Calculated properties

Arsenic-site zinc in Ag2AlAsS4 (P1, no. 1) (1 in 4) was studied in SOGGA, where its substitution energy E_sub equals -1.18 eV.
Nitrogen-site oxygen (site 3 of 4) in Hf3Ti5N8 (R-3m, no. 166) (12.5% O) was studied in PBEsol, where its density of states within about 0.4 eV of the Fermi energy equals 0.396 states/eV per atom.